Simulation summary

crystal  symmetry  theory  calculated electronic band gap [eV]  observed
Mo₈P₅  Pm, No. 6  r²SCAN  0.00  band gap 0 eV (a metal, no gap)